Formula  Case  Method  Remark  Result
clean Ru(10-10)  ordered monolayer of the phosphonic acid C8H19O3P (R-PO(OH)2 → RPO3H* + ½ H2, R = octyl)  r²SCAN+rVV10 on rev-vdW-DF2 geometries  this kind of calculation missed its lab check  grafting density σ with the lower energy per molecule (tested at 3.49 and 4.36) 4.36 molecules/nm²
bare rutile SnO2(110)  ordered monolayer of the carboxylic acid C7HF5O2 (R-COOH → RCOO* + H*, R = pentafluorophenyl, H* on a surface anion)  BEEF-vdW on rev-vdW-DF2 geometries  this kind of calculation missed its lab check; sensitive to the slab's thickness  packing density with the lowest energy per molecule among 1.86, 2.33 and 3.11 1.86 molecules/nm²
clean wz-ZnO(10-10) surface  ordered monolayer of the carboxylic acid C8H8O2 (R-COOH → RCOO* + H*, R = benzyl, H* on a surface anion)  rev-vdW-DF2  this kind of calculation missed its lab check  packing density with the lowest energy per molecule among 2.39, 2.98 and 3.98 2.39 molecules/nm²
bare tetragonal SrTiO3(001), TiO2-ended  ordered monolayer of the thiol C12H26S (R-SH → RS* + H*, R = dodecyl, H* on a surface anion)  BEEF-vdW on rev-vdW-DF2 geometries  this kind of calculation missed its lab check; at one density or more, protons moved, so the layer isn't quite the equation's product  grafting density σ with the lower energy per molecule (tested at 3.3 and 4.95) 3.30 molecules/nm²
clean (100) facet of TiC  ordered monolayer of the amine C8H19N (R-NH2 → RNH2*, R = octyl)  r²SCAN+rVV10 on rev-vdW-DF2 geometries  this kind of calculation missed its lab check  packing density with the lowest energy per molecule among 3.57, 4.29 and 5.36 3.57 molecules/nm²
bare monoclinic ZrO2(001)  ordered monolayer of the carboxylic acid C7H6O2 (R-COOH → RCOO* + H*, R = phenyl, H* on a surface anion)  BEEF-vdW on rev-vdW-DF2 geometries  this kind of calculation missed its lab check; at one density or more, includes a rearrangement of the surface  grafting density σ with the lower energy per molecule (tested at 2.48 and 3.73) 2.48 molecules/nm²
hydroxylated α-Al2O3(1-102), with 4.1 terminal OH and 4.1 bridging OH per nm²  ordered monolayer of the aminosilane C10H17NSi (O-H* + R-SiMe2(NMe2) → O-SiMe2R* + HNMe2, R = phenyl)  optB88-vdW on rev-vdW-DF2 geometries  this kind of calculation missed its lab check  grafting density σ with the lower energy per molecule (tested at 2.05 and 2.74) 2.05 molecules/nm²
bare Ag(111)  ordered monolayer of the carboxylic acid C13H10O2 (R-COOH → RCOO* + ½ H2, R = biphenyl-4-yl)  rev-vdW-DF2  this kind of calculation missed its lab check  packing density with the lowest energy per molecule among 3.47, 3.97 and 4.63 4.63 molecules/nm²
clean Au(111)  ordered monolayer of the alkyne C14H26 (R-C≡CH → RCC* + ½ H2, R = dodecyl)  optB88-vdW on rev-vdW-DF2 geometries  this kind of calculation missed its lab check; without the herringbone reconstruction  packing density with the lowest energy per molecule among 3.92, 4.58 and 5.49 5.49 molecules/nm²
clean (100) facet of MgO  ordered monolayer of the amine C6H7N (R-NH2 → RNH2*, R = phenyl)  BEEF-vdW on rev-vdW-DF2 geometries  this kind of calculation missed its lab check; at one density or more, not every molecule is bonded to the surface  packing density with the lowest energy per molecule among 3.25, 3.79 and 4.55 3.25 molecules/nm²
clean Co(0001)  ordered monolayer of the phosphonic acid C18H39O3P (R-PO(OH)2 → RPO3* + H2, R = octadecyl)  optB88-vdW on rev-vdW-DF2 geometries  this kind of calculation missed its lab check  packing density with the lowest energy per molecule among 3.17, 3.81 and 4.76 4.76 molecules/nm²
clean (110) facet of NiAl  ordered monolayer of the carboxylic acid C19H38O2 (R-COOH → RCOO* + ½ H2, R = octadecyl)  rev-vdW-DF2  this kind of calculation missed its lab check  grafting density σ with the lower energy per molecule (tested at 3.46 and 4.33) 4.33 molecules/nm²
bare Cu(100)  ordered monolayer of the carboxylic acid C7H5F9O2 (R-COOH → RCOO* + ½ H2, R = 1H,1H,2H,2H-perfluorohexyl)  r²SCAN+rVV10 on rev-vdW-DF2 geometries  this kind of calculation missed its lab check  packing density with the lowest energy per molecule among 2.25, 2.63 and 3.16 2.25 molecules/nm²
bare θ-TaN(0001), ending in Ta  ordered monolayer of the thiol C10H5F17S (R-SH → RS* + ½ H2, R = 1H,1H,2H,2H-perfluorodecyl)  optB88-vdW on rev-vdW-DF2 geometries  this kind of calculation missed its lab check  packing density with the lowest energy per molecule among 2.69, 3.36 and 3.84 3.84 molecules/nm²
bare rutile GeO2(110)  ordered monolayer of the sulfonic acid C12H26O3S (R-SO3H → RSO3* + H*, R = dodecyl, H* on a surface anion)  BEEF-vdW on rev-vdW-DF2 geometries  this kind of calculation missed its lab check; sensitive to the slab's thickness; at one density or more, not every molecule is bonded to the surface  packing density with the lowest energy per molecule among 2.8, 3.74 and 4.2 2.80 molecules/nm²
clean Pd(111)  ordered monolayer of the carboxylic acid C9H18O2 (R-COOH → RCOO* + ½ H2, R = octyl)  optB88-vdW on rev-vdW-DF2 geometries  this kind of calculation missed its lab check; r2SCAN+rVV10's magnetism here may be an artefact  packing density with the lowest energy per molecule among 3.81, 4.36 and 5.09 3.81 molecules/nm²
clean Ni(111)  ordered monolayer of the thiol C6HF5S (R-SH → RS* + ½ H2, R = pentafluorophenyl)  optB88-vdW on rev-vdW-DF2 geometries  this kind of calculation missed its lab check; at one density or more, a lower structure may have been missed  packing density with the lowest energy per molecule among 2.75, 3.21 and 3.85 3.21 molecules/nm²